Calculated properties

formula; symmetry; case; functional; remark; surface energy γ [J/m²]
α-Sc(10-10) surface; -; 8.6 Å thin film; SevenNet-l3i5 (machine-learned potential); -; 1.24
rhombohedral ordered GaP0.5Sb0.5(11-20) surface; R3m; 8.3 Å thin film; SevenNet-0 (machine-learned potential); -; 0.40
tetragonal Cu2YGe2(100) surface; I4/mmm; 8.0 Å thin film; LDA; doubtful: it includes the strain energy of another functional's geometry; 1.71
orthorhombic AuLa(010) surface; Cmcm; 5.7 Å thin film; PET-OMAD-S (machine-learned potential); -; 0.62
rhombohedral Al2ScYN4(11-20) surface; R-3m; 7.8 Å thin film; PBEsol; -; 2.40
fluorite-type CoSi2(111) surface; Fm-3m; 12.3 Å thin film; PBEsol; -; 1.72
trigonal TaSi2C3(11-20) surface; P3m1; 7.9 Å thin film; LDA; doubtful: it includes the strain energy of another functional's geometry; 2.54
orthorhombic SnS(010) surface; Pnma; 6.0 Å thin film; PBE; doubtful: it includes the strain energy of another functional's geometry; 0.36
hexagonal CuCaP(11-20) surface; P63/mmc; 8.0 Å thin film; r²SCAN; doubtful: it includes the strain energy of another functional's geometry; 1.22
rhombohedral Mo2WNb2(0001) surface; R-3m; 4.6 Å thin film; PBEsol; -; 3.40
monoclinic ordered GaAs0.5P0.5(010) surface; Cm; 17.6 Å thin film; PBEsol; -; 0.70
wurtzite AgBr(11-20) surface; -; 17.4 Å thin film; PBE; doubtful: it includes the strain energy of another functional's geometry; 0.09
ZnInAlO4; R3m; (11-20) surface, 6.6 Å film; PBEsol; doubtful: it includes the strain energy of another functional's geometry; 1.35
hexagonal Ta3ZrHf2N6(10-10) surface; P-62m; 4.6 Å thin film; PET-OMat-S (machine-learned potential); -; 2.16
tetragonal GaIn2P3(100) surface; I-4m2; 8.1 Å thin film; RPBE; doubtful: it includes the strain energy of another functional's geometry; 0.50
layered hexagonal AlN(10-10) surface; -; 5.7 Å thin film; PBE; -; 1.80
orthorhombic Al2YN3(110) surface; Cmc21; 10.0 Å thin film; rev-vdW-DF2; doubtful: it includes the strain energy of another functional's geometry; 1.85
cubic AlPdHf(110) surface; F-43m; 8.7 Å thin film; AM05; doubtful: it includes the strain energy of another functional's geometry; 1.78
Ga3Al2P3As2; Imm2; (100) surface, 5.9 Å film; PBEsol; -; 0.89
tetragonal ordered Mg0.75Zn0.25O(100) surface; I4/mmm; 4.3 Å thin film; LDA; doubtful: it includes the strain energy of another functional's geometry; 1.34
orthorhombic NiGe(010) surface; -; 7.0 Å thin film; PBEsol; doubtful: it includes the strain energy of another functional's geometry; 1.68
orthorhombic Al4Cu(001) surface; Immm; 7.0 Å thin film; PBEsol; -; 1.05
hexagonal GeO2(0001) surface; -; 9.6 Å thin film; rigid-ion Morse (force field); -; 1.22
SnPb2Si3Ge6; P31m; (10-10) surface, 12.4 Å film; r²SCAN; -; 0.64